AsNTeO7 (space group P3) by r2SCAN+D4 → magnetic moment 0.00 μB per atom
tetragonal NbSiAs (space group P4/nmm, no. 129) by DFT-r2SCAN → magnetic moment 0.00 μB per atom
tetragonal BeCaI4 (space group I41/a, no. 88) by r2SCAN+rVV10 → magnetic moment 0.00 μB per atom
orthorhombic calcium hafnate (space group Ima2, no. 46) by DFT-HSE06 → magnetic moment 0.00 μB per atom
Mn3B4 (space group Immm) by DFT-r2SCAN → magnetic moment 1.00 μB per atom
monoclinic germanium arsenide by optB86b-vdW → magnetic moment 0.00 μB per atom
orthorhombic TlLi4Se (space group Cmcm, no. 63) by DFT-PBE → magnetic moment 0.00 μB per atom
rhombohedral lithium hexachloroniobate (space group R-3, no. 148) by r2SCAN+rVV10 → magnetic moment 0.00 μB per atom